Ra₂Mg(BO₃)₂ (R3̄m) was studied in r²SCAN, where its unsigned quadrupole coupling constant (QCC) of O equals 4.38 MHz and its highest O NQR frequency equals 1.22 MHz.

Within r²SCAN, YbAgSi (P6̄2m) is found to have an interband contribution to ε2 at 0.5 eV of 47, an interband contribution to ε2 at 0.75 eV of 26, an interband contribution to ε2 at 1 eV of 16, an interband contribution to ε2 at 1.25 eV of 12, an interband contribution to ε2 at 1.5 eV of 11 and an interband contribution to ε2 at 2 eV of 13.

Within r²SCAN, WCr₄Ru (F4̄3m) is found to have a Bader partial charge averaged over W sites of 0.11 e, a Bader partial charge averaged over Cr sites of 0.16 e and a Bader partial charge averaged over Ru sites of -0.75 e.

Within r²SCAN, double perovskite La₂MgZrO₆ is found to have a bulk elastic modulus of 148 GPa.

Cs₂OsBr₂F₄ (Fmmm) was studied in r²SCAN+rVV10, where its density of states effective mass for electrons equals 12 m_e, its electron effective density of states (Nc) at 300 K equals 1e+21 cm⁻³, its energy separation to the next conduction band of the same spin equals 0.36 eV, its mh equals 3.7 m_e, its hole DOS mass mdh equals 4.4 m_e and its 300 K effective density of valence-band states NV equals 2.3e+20 cm⁻³.

Within r²SCAN, BiIn₂GaS₆ (C2/c) is found to have a r2SCAN band gap before spin-orbit correction of 1.73 eV.

Within r²SCAN, Y₃ZnC (Pnma) (remark: metallic, and in good metals electrons carry most of the heat) is found to have a B/G ratio of 1.81, a vl of 5.12 km/s, a shear-wave speed cs of 2.89 km/s, an average sound velocity of 3.21 km/s, a Debye temperature θD of 338 K and a κL,min of 0.76 W/mK.

Within r²SCAN, LaMnNiP₂ (I4̄m2) is found to have a bare conduction-electron plasma energy Ep of 3.40 eV, a lowest bare plasma energy over all polarisations of 3.19 eV, a position of the lowest plasmon resonance of 15.83 eV, a percentage of solar radiation absorbed by an opaque slab of 51 %, a daylight transmittance of a 10 nm film of 29 % and a hyperbolic bandwidth of 0.00 eV.

Within r²SCAN+rVV10, Rb4ScNp3S8 (R-3m) is found to have a magnetisation μ0M of 0.32 T.

Within r²SCAN+rVV10 shifted to the HSE06 gap, C₃₂H₃₆Cl₂N₄O₄Ru (P1̄) is found to have a computed energy difference ΔE (absorption onset minus band gap) of 0.33 eV, a direct absorption onset at α = 10 μm⁻¹ of 2.30 eV, an absorption coefficient at 589 nm from direct transitions of 0.25 per μm and a η_max of an ideal 0.5 μm thick solar cell (direct transitions only) of 14.7 %.

Ac₂CoPuO₈ (P1̄) was studied in r²SCAN+U, where its E_f equals -2.73 eV/atom.

Ta2V3C4 (C2/m) was studied in r²SCAN, where its E_f equals -0.59 eV/atom.

Nb₆Pd₅Au (Immm) was studied in r²SCAN, where its interband contribution to ε2 at 3 eV equals 15 and its interband contribution to ε2 at 5 eV equals 11.

Ni₅ZnAl₂ (I4/mmm) was studied in r²SCAN, where its reflectivity (450 nm) equals 51 %, its reflectivity (550 nm) equals 57 %, its reflectivity (633 nm) equals 60 % and its reflectivity (650 nm) equals 60 %.

Within r²SCAN+rVV10, SrSn₂Sb (P4/mmm) is found to have a volume-normalised absorption cross-section of a small spherical particle in water over 400–700 nm of 12 μm²/μm³ and a volume-normalised absorption cross-section of a small spherical particle in water over 700–1350 nm of 2.2 μm²/μm³.

Ti₅VC₅ (C2/m) was studied in r²SCAN, where its average volume per atom equals 10.7 Å³ per atom.

Within r²SCAN, LiGdCu2As2 (P-3m1) is found to have an average volume per atom of 16.6 Å³ per atom.

Heusler Pd₂MnGe (Fm3̄m) was studied in r²SCAN + SOC, where its μ_orb of Pd (spins ∥ a) equals 0.009 μ_B and its μ_orb of Mn (spins ∥ a) equals 0.010 μ_B.

Nb2Co4Zn3 (C2/m) was studied in r²SCAN, where its Bader partial charge averaged over Nb sites equals 1.01 e, its Bader partial charge averaged over Co sites equals -0.45 e and its Bader partial charge averaged over Zn sites equals -0.07 e.

Rh2MoGa (P4/mmm) was studied in r²SCAN, where its reflectivity (450 nm) equals 56 %, its reflectivity (550 nm) equals 62 %, its reflectivity (633 nm) equals 61 % and its reflectivity (650 nm) equals 61 %.

Within r²SCAN+rVV10, Hg₂Sb₃Cl (C2/c) is found to have a 3p orbital population per Cl atom (occupied states) of 5.7 and a normalized first moment of the occupied Cl 3p projected density of states about the VBM of -2.33 eV.

CsCeGeS₄ (P2₁/m) was studied in r²SCAN+rVV10, where its magnetic moment equals 0.00 Bohr magnetons per atom.

Within r²SCAN, Ag₇MgF₁₂ (R3̄) is found to have a stiffness matrix element C15 of -2.7 GPa.

Al(NH₃)₃Cl₃ (P1̄) was studied in r²SCAN+rVV10, where its E_f equals -0.90 eV/atom. When Al(NH3)3Cl3 (phase not stated) is measured, the formation enthalpy is -283 kcal/mol (298 K).

LaPtSn₂ (P2₁/m) was studied in r²SCAN, where its stiffness matrix element C11 equals 113 GPa, its stiffness matrix element C12 equals 52.1 GPa, its stiffness matrix element C13 equals 71.2 GPa, its stiffness matrix element C22 equals 134 GPa, its stiffness matrix element C23 equals 82.0 GPa and its stiffness matrix element C33 equals 144 GPa.

Within r²SCAN, BiRhTe (P2₁3) is found to have an electric field gradient Vzz at Bi of 74.3 ×10²¹ V/m², a (Vxx − Vyy)/Vzz at the Bi site of 0.00, an unsigned quadrupole coupling constant (QCC) of Bi of 759 MHz, a highest Bi NQR frequency of 126 MHz, an electric field gradient Vzz at Rh of -3.95 ×10²¹ V/m² and a (Vxx − Vyy)/Vzz at the Rh site of 0.00.

Within r²SCAN+rVV10, CaIn₂SnBi₂ (Pmc2₁) is found to have a plasma energy ħω_p of 3.32 eV, a vF,rms of 5.60 ×10⁵ m/s, a product of electrical resistivity ρ and carrier mean free path λ of 27.3 ×10⁻¹⁶ Ω m², an ωp,min of 2.50 eV, an ωp,max of 4.20 eV and a best-axis ρλ of 18.9 ×10⁻¹⁶ Ω m².

Within r²SCAN+U shifted to the HSE06 gap, La₃CeO₄Cl₄ (Pmm2) is found to have a real part of the refractive index for E ∥ a at 589 nm of 1.96, a refractive index nb at 589 nm of 1.95 and a RI at 589 nm (along c) of 1.92.

Within r²SCAN, ZrNbCo (Fmmm) is found to have a 4d orbital population per Zr atom (occupied states) of 3.2, an EF-referenced center of mass of the occupied Zr 4d partial DOS of -1.94 eV, a 4d orbital population per Nb atom (occupied states) of 4.3, an EF-referenced center of mass of the occupied Nb 4d partial DOS of -1.86 eV, a 3d orbital population per Co atom (occupied states) of 7.9 and an EF-referenced center of mass of the occupied Co 3d partial DOS of -1.97 eV.

Ti4C2SbSe (P-6m2) was studied in r²SCAN, where its interband contribution to ε2 at 3 eV equals 9.2 and its interband contribution to ε2 at 5 eV equals 13.

Within r²SCAN, BiAsO4 (I41/a) is found to have a r2SCAN band gap before spin-orbit correction of 3.55 eV.

CdAt (P3̄m1) was studied in r²SCAN+rVV10, where its ΔE_hull equals 56 meV per atom, its crystallographic density Dx equals 6.76 g cm⁻³ and its SOC-corrected formation energy equals -0.254 eV/atom.